DFT results

HSE06 predicts that AlGa2NAs2 (space group Imm2) (+1.5% uniaxial strain along [100]) has a computed minimum vertical band gap of 0.484 eV. r2SCAN+SOC gives Ag₄TeS₇ (space group P1) ((001)-plane biaxial strain: +1.2%) a computed minimum vertical band gap of 1.559 eV. r2SCAN+D3(BJ) predicts that Ga₂STe₂ (space group Imm2) has a computed minimum vertical band gap of 1.943 eV. rVV10 predicts that W₃MoS₂Se₆ (space group P3m1) ((0001) biaxial strain, ε∥ = +1.5%, ε⊥ = 0) has a computed minimum vertical band gap of 0.464 eV.